DFT results

PBEsol run on WTa5C6 (C2/m) finished: volume = 10.8 Å³/atom
WC run on In6Sn7 (R-3m), (10-11) surface, 10.9 Å film (remark: doubtful: it includes the strain energy of another functional's geometry) finished: surface energy = 0.38 J/m2
PBEsol run on CuNi3Fe2 (P4/mmm) finished: density of states within about 0.2 eV of the Fermi level = 0.750 states/eV per atom, spin polarisation near the Fermi level = -38.07 %, largest spin moment on one atom = 2.547 μB
PBEsol run on AlMoTi2 (P4/mmm), Al(Ti)[0] defect, 32-atom cell finished: density of states within about 0.4 eV of the Fermi level = 0.723 states/eV per atom
PBEsol run on AlPt7Ge2(100) slab (I4/mmm), 6.0 Å film finished: density of states within about 0.2 eV of the Fermi level = 0.463 states/eV per atom
PBEsol run on LaSc2AlO6 (R3) finished: formation energy = -3.46 eV/atom
HSE06 run on RhAgRb2Cl6, (10-10)-oriented film, about 12 Å thick (on the ordered crystal's own axes), with Cs for the outermost Rb finished: computed band gap = 2.98 eV
rev-vdW-DF2 run on Sb7PS12 (Pm) finished: volume = 23.8 Å³/atom
EV93 run on FeRaLiF6 (P312) finished: largest spin moment on one atom = 4.192 μB
r2SCAN run on ordered In0.5Al0.5P0.75As0.25 (P3m1), Hg(Al) defect (next to 1 As and 3 P), 1 in 8 finished: lattice constant a = 4.059 Å, lattice constant c = 13.42 Å, mean distance from the doped site to its 4 nearest neighbours = 2.580 Å, change in volume per atom = 1.088 %
r2SCAN run on AuPtCa2 (P4/mmm) finished: formation energy = -0.89 eV/atom
HSE06 run on Ga6InAs6Sb (Cm), Si(Ga) defect (site 5 of 6), 1 in 18 (remark: doubtful: it includes the strain energy of another functional's geometry) finished: substitution energy = 1.71 eV
MACE-MPA-0 (machine-learned potential) run on VZr2Si2(100) slab (P4/mbm), 13.3 Å film finished: surface energy = 2.35 J/m2
HSE12s run on Pd2Ca4N (I4/mmm), O(i)[0] defect, 35-atom cell finished: density of states within about 0.4 eV of the Fermi level = 0.286 states/eV per atom
Hartree-Fock run on ordered Al1.5In0.5Se5 (P1) (remark: doubtful: it includes the strain energy of another functional's geometry) finished: energy of mixing from In2Se5 and Al2Se5 in the Cc structure = 10.42 meV/atom
PBEsol run on IrSc3O6 (R-3), Ca(Sc) defect, 1 in 12 finished: substitution energy = 2.02 eV
r2SCAN run on WCaO4 (C2/c), Co(W) defect, 1 in 4 finished: net spin moment of the cell = 3 μB, largest spin moment on one atom = 1.666 μB
PBEsol+SOC run on GaCoRuGe (F-43m) finished: density of states within about 0.2 eV of the Fermi level = 0.467 states/eV per atom
PET-OMat-S (machine-learned potential) run on Pt2LaSrAs2 (P-3m1) finished: volume = 23.6 Å³/atom
LDA run on Ga2Ni3Mn(10-10) slab (P-3m1), 10.5 Å film (remark: doubtful: it includes the strain energy of another functional's geometry) finished: surface energy = 2.31 J/m2
optB88-vdW run on NiPtPd4Ge3 (P1), V(Ge)[0] defect (site 1 of 3), 27-atom cell, from the pure elements (remark: doubtful: it includes the strain energy of another functional's geometry) finished: formation energy = 1.80 eV
rVV10 run on ordered Hf0.2Ti0.8Se1.6Te0.4 (P-3m1), Te(i)[0] defect, 45-atom cell, from the pure elements finished: formation energy = 2.35 eV
r²SCAN+rVV10 run on ZnCo3Sc4 (P4/mmm), Cd(Zn) defect, 1 in 4 (remark: doubtful) finished: net spin moment of the cell = 3.53 μB
HSEsol run on EuFCl (P4/nmm), (100) surface, 8.0 Å film finished: electron affinity = 1.31 eV